Simulation summary

According to r2SCAN meta-GGA, YMgCu4 (space group No. 65) has an elastic shear modulus of 40 GPa and a modulus of elasticity of 104 GPa.
According to r2SCAN meta-GGA, Sc3ZrO6 (space group P21/m) has an elastic shear modulus of 95 GPa and a modulus of elasticity of 246 GPa.
According to DFT (PBEsol), MgTi2CN2 (space group No. 164) has an elastic shear modulus of 172 GPa and a modulus of elasticity of 412 GPa.
According to r2SCAN meta-GGA, wolframite-type ScNbO4 (space group P2/c) has an elastic shear modulus of 69 GPa and a modulus of elasticity of 184 GPa.
According to r2SCAN+rVV10, BaIn2Bi2 (space group R-3m) has an elastic shear modulus of 19 GPa and a modulus of elasticity of 48 GPa.
According to r2SCAN meta-GGA, TlCd2AuS4 (space group No. 87) has an elastic shear modulus of 19 GPa and a modulus of elasticity of 49 GPa.
At the r2SCAN meta-GGA level, FePd6AlB (space group No. 85) shows an elastic shear modulus of 35 GPa and a modulus of elasticity of 99 GPa.
According to r2SCAN meta-GGA, Rb2KZrSeClF4 (space group No. 99) has an elastic shear modulus of 10 GPa and a modulus of elasticity of 25 GPa.
At the r2SCAN meta-GGA level, Zr8N9 (space group No. 63) shows an elastic shear modulus of 136 GPa and a modulus of elasticity of 343 GPa.
According to r2SCAN meta-GGA, LaCoGa6 (space group No. 123) has an elastic shear modulus of 43 GPa and a modulus of elasticity of 113 GPa.
At the r2SCAN+rVV10 level, BaIn2BiSb (space group No. 62) shows an elastic shear modulus of 21 GPa and a modulus of elasticity of 53 GPa.
According to DFT-LDA, Nb3Mn3GaGe2 (space group No. 189) has an elastic shear modulus of 92 GPa and a modulus of elasticity of 240 GPa.